| Compound | Symmetry | Case | Method | Remark | Result |
|---|---|---|---|---|---|
| reaction H2SO4 + Ti(OH)3(OTi(OH)3) → Ti(OH)3(OS(O)2(OH)) + Ti(OH)4 in aqueous solution | - | non-ionized species at 1 mol·L⁻¹ in pure water, solvent not modeled explicitly | r2SCAN-D4/SMD//B3LYP-D4 | checked against only a few measurements | G(products) − G(reactants) at 25 °C -6.3 kJ/mol |
| diamond cubic Si | Fd-3m | interstitial Os, charge 0, spin 1, about Td symmetry, nucleus: Si with 4 Si at 2.35 to 2.39 Å and 1 Os at 2.71 Å, 2.71 Å from the atom with the most spin, mean of 6 alike | PBEsol on HSE06 geometries | - | site spin magnetisation (Voronoi-cell integration) 0.025 electrons |
| O3 on clean anatase TiO2(101) | - | molecular adsorption, coverage 0.86 nm⁻² | r2SCAN+rVV10 | - | deformation energy of the surface 0.06 eV; E(adsorbate in adsorbed geometry) − E(relaxed free adsorbate) 0.04 eV; interaction energy between the distorted adsorbate and distorted surface -0.70 eV; non-local van der Waals contribution to the adsorption energy -0.17 eV; change in vibrational zero-point energy (ZPE) due to adsorption 0.04 eV; highest normal-mode wavenumber of the adsorbate in the harmonic approximation 1300 1/cm |
| a-Si:H with 10 at.% H (H12Si108 model) | - | one Ne atom, most favorable site in one cell, center to nearest glass atom 2.9 Å before insertion, shortest contact after insertion 2.96 Å for Ne–Si, no thermal motion | r2SCAN+rVV10 | a learned potential made the glass | neon partial charge from Bader analysis -0.06 e; maximum displacement magnitude among the glass matrix atoms 0.09 Å; host strain energy 0.02 eV |